DFT results

DFT (r2SCAN) run on Sc4PTe3 [Cmmm] finished: shortest Sc–P distance = 2.58 angstrom, shortest Sc–Te distance = 2.89 angstrom